Simulation summary

Q: What does LAK give for RbNaTa2O6 (P4/mmm) (remark: doubtful)?
A: The mean electron mass is 0.45 m_e.

Q: What does rSCAN give for ordered Mg₀.₂Zn₀.₈S₀.₆Se₀.₄ (R3m, No. 160) (-2.4% biaxial strain in the (0001) plane, other dimensions held)?
A: The mean electron mass is 0.19 m_e.

Q: What does DFT-PBE give for ordered Hf₀.₂₅Ti₀.₇₅O₂ (C2/m, No. 12) (-3% uniaxial strain along [010])?
A: The mean electron mass is 0.76 m_e.

Task: estimate the DFT-PBEsol result for Ba2In2O5 (Ima2) (-2% uniaxial strain along [100]).
Answer: mean electron mass 0.26 m_e

Q: What does revTPSS give for KCa₄AsO₃ (P-6m2, No. 187)?
A: The mean electron mass is 0.39 m_e.

Task: estimate the DFT-PBEsol result for wurtzite GaP (P6₃mc, No. 186) (+0.5% uniaxial strain along [1-100]).
Answer: mean electron mass 0.18 m_e
Experiment gives unstrained GaP (zincblende, F-43m) an electron mass of 0.35 m_e (X minimum).

Q: What does DFT (LDA) give for ordered Ga₀.₂Al₀.₈As (Imm2, No. 44) (remark: doubtful)?
A: The mean electron mass is 0.31 m_e.

Q: What does DFT-r2SCAN give for Bi₂ScAlO₆ (P4/mmm, No. 123) (at 8 GPa)?
A: The mean electron mass is 0.19 m_e.

Task: estimate the DFT-PBEsol result for ilmenite-type MgSnO₃.
Answer: mean electron mass 0.29 m_e

Task: estimate the DFT (LDA) result for SnSiGeO6 (P1) (+2.4% biaxial strain in the (010) plane, other dimensions held).
Answer: mean electron mass 0.48 m_e

Task: estimate the WC result for GeBi₃SbS₇ (P3m1, No. 156) (-3% biaxial strain in the (0001) plane, other dimensions held).
Answer: mean electron mass 0.20 m_e

Q: What does rev-vdW-DF2 give for ordered W₀.₂₅Mo₀.₇₅Te₂ (Pmm2, No. 25) (+1.6% biaxial strain in the (010) plane, other dimensions held) (remark: doubtful)?
A: The mean electron mass is 0.55 m_e.